First-principles data

B2 LiAg by PBEsol (remark: doubtful) -> average electron speed at the Fermi level 10.11 10⁵ m/s
hexagonal NiS, under biaxial strain of -1.2% in the (11-20) plane by r2SCAN (remark: doubtful) -> average electron speed at the Fermi level 3.659 10⁵ m/s
SnBiBr in P3m1 by r2SCAN+D3(BJ) -> average electron speed at the Fermi level 3.521 10⁵ m/s
simple cubic As by PBE -> average electron speed at the Fermi level 16.48 10⁵ m/s
TiO in P4<sub>2</sub>/mmc, under 10 GPa by LDA -> average electron speed at the Fermi level 2.140 10⁵ m/s
Zr<sub>3</sub>Sc in Pm-3m, using the CeZr<sub>3</sub> cell parameters by r2SCAN -> average electron speed at the Fermi level 2.882 10⁵ m/s
AgSb3 in Pm-3m by r2SCAN (remark: doubtful) -> average electron speed at the Fermi level 7.670 10⁵ m/s
Gd<sub>2</sub>SeP in R-3m, under biaxial strain of +1% in the (0001) plane by PBE -> average electron speed at the Fermi level 3.958 10⁵ m/s, max. atomic spin moment m<sub>s</sub> 6.931 Bohr magnetons
Al in Fm-3m by PBE+D3(BJ) (remark: doubtful) -> average electron speed at the Fermi level 14.14 10⁵ m/s
inverse Heusler Mn<sub>2</sub>RuSi by r2SCAN -> average electron speed at the Fermi level 3.307 10⁵ m/s, max. atomic spin moment m<sub>s</sub> 3.722 Bohr magnetons
cubic ReO3 in Pm-3m, +1% biaxial strain in the (110) plane by WC -> average electron speed at the Fermi level 8.644 10⁵ m/s, energy relative to the unstrained structure 3.727 meV per atom, avg. in-plane stress (+ = tension) 4.410 GPa
Cd<sub>3</sub>Al in P4/mmm, using the Ga<sub>3</sub>Al cell parameters by PBE (remark: doubtful) -> average electron speed at the Fermi level 11.71 10⁵ m/s